Calculated properties

At the HSE06+D3(BJ) level, an O dangling bond (backed by two Hf) with F in place of the O near the interface of amorphous HfO2 on monolayer WS2 (1.5 Å into the amorphous HfO2 from interface 2) (remark: one site in one model; shallow levels aren't counted) shows a stable charge state across the band gap of monolayer WS2 of 0.00 e.